Crystal  Symmetry  Case  Theory  Result
orthorhombic ZrTa₂N₄  Cmcm  neutral Ta_Zr center, 42-site supercell  rev-vdW-DF2  density of states within about 0.4 eV of the Fermi level 0.323 states/eV per atom
orthorhombic La₂Rh₄ZnGe₃  C222  Si_Ge center (4-fold site), 1-in-9 replacement  HSE06  density of states within about 0.4 eV of the Fermi level 0.418 states/eV per atom
tetragonal Sr₂ZnReO₆  I4/m  -  PBEsol  density of states within about 0.4 eV of the Fermi level 0.409 states/eV per atom; spin polarisation near the Fermi level 54.80 %; largest spin moment on one atom 0.732 μB
beta-LiPb  Pm3̄m  Ni_Li center, with 6.25% nickel  PBEsol  density of states within about 0.4 eV of the Fermi level 0.372 states/eV per atom